Calculated properties

| Formula | Symmetry | Case | Theory | Remark | E_form [eV per atom] |
|---|---|---|---|---|---|
| trigonal CuAuAgSn2 | P3m1 | - | AM05 | - | 0.12 |
| orthorhombic NbS3 | Cmcm | - | SG4 | doubtful: it includes the strain energy of another functional's geometry | -0.84 |
| HfTiSe4 | Cm | - | rVV10 | - | -1.16 |
| orthorhombic Ba2IrCuCd4 | Amm2 | - | SevenNet-l3i5 (machine-learned potential) | - | -0.22 |
| Sc2SiO5 | Pnma | - | r²SCAN | - | -3.55 |
| hexagonal La2Cu2PbSn | P-6m2 | - | LDA | - | -0.49 |
| rhombohedral ordered Cd0.6Hg0.2Zn0.2S | R3m | - | r²SCAN | - | -0.69 |
| Ga3B3N4P2 | P3m1 | - | PET-MAD-S 1.6 (machine-learned potential) | doubtful: it includes the strain energy of another functional's geometry | -0.30 |
| tetragonal BaC4O4 | I41/amd | - | HSE | - | -1.23 |
| trigonal CaAt2 | P-3m1 | - | GGA-PBEsol | doubtful: it includes the strain energy of another functional's geometry | -1.58 |
| tetragonal AgAlSe2 | I4/mcm | - | GGA-PBEsol | - | -0.43 |
| hexagonal Mo4CuGeC2 | P-6m2 | - | MACE-MPA-0 (machine-learned potential) | - | -0.01 |
| tetragonal Ba5Bi2OTe | P4/mmm | - | HSE | - | -1.68 |
| monoclinic MoMnF5 | C2/c | - | GGA-PBEsol | - | -2.14 |
| monoclinic ordered ZrS1.25Te0.75 | Pm | - | r²SCAN+D3(BJ) | - | -1.55 |
| tetragonal SnTiO3 | I4/m | - | GGA-PBEsol | - | -2.42 |
| tetragonal Co2Pt3Ni2 | I4mm | - | r²SCAN | doubtful: it includes the strain energy of another functional's geometry | -0.07 |
| monoclinic Hf2CrSi2 | C2/m | FM spin arrangement | vdW-DF | doubtful: it includes the strain energy of another functional's geometry | -0.49 |
| FeCuSbAsS6 | R3 | - | GGA-PBEsol | - | -0.22 |
| orthorhombic Pt6Co5Si | Cmmm | - | GGA-PBEsol | - | -0.18 |
| PbSnSeTe | P2/m | - | r²SCAN | - | -0.43 |
| tetragonal MnFeIr2Co2In2 | P-4m2 | - | PET-OMat-S (machine-learned potential) | - | -0.01 |
| rhombohedral Sc2FeVO6 | R3 | - | GGA-PBEsol | doubtful | -2.71 |
| Pb7S3SeTe3 | R3m | - | GGA-PBEsol | - | -0.46 |
| trigonal ordered Hf0.8Ti0.2S0.2Se1.8 | P3m1 | - | vdW-DF3-opt1 | - | -1.34 |
| Ti3SnO8 | Immm | - | GGA-PBEsol | - | -2.74 |
| trigonal TaTi4S7Se3 | P3m1 | - | MS0 | doubtful: it includes the strain energy of another functional's geometry | -1.26 |
| Mg2AgAu3Zn10 | Cm | - | r²SCAN+SOC | doubtful: it includes the strain energy of another functional's geometry | -0.17 |
| monoclinic ordered PbSe0.5Te0.5 | Cm | - | HSE | doubtful: it includes the strain energy of another functional's geometry | -0.48 |
| AsAt3 | R-3 | - | PET-MAD-S 1.6+D3(BJ) (machine-learned potential) | - | -0.31 |
| monoclinic K2Mn2STeSe | Cm | - | MACE-MPA-0 (machine-learned potential) | - | -0.78 |
| CsCl-type MnRh | - | - | WC | doubtful: it includes the strain energy of another functional's geometry | -0.07 |